Simulation summary

MgZnO2 (Pmc21) with Nb on 3.12% of the Zn sites (6.6×10²⁰ cm⁻³), ordered alloy, periodic array of neutral dopants, at the undoped r2SCAN lattice, no spin-orbit coupling | DFT-r2SCAN (remark: not checked against measurements) | atom-projected weight of Nb at the conduction band edge E$_{C}$ 1.0 % | difference in conduction band edge energy between spin channels (minority minus majority) 0.024 eV
MgZnO2 (Pmc21) with Nb on 6.25% of the Mg sites (1.3×10²¹ cm⁻³), ordered alloy, periodic array of neutral dopants, at the undoped r2SCAN lattice, no spin-orbit coupling | DFT-r2SCAN (remark: not checked against measurements) | atom-projected weight of Nb at the conduction band edge E$_{C}$ 1.7 % | difference in conduction band edge energy between spin channels (minority minus majority) 0.046 eV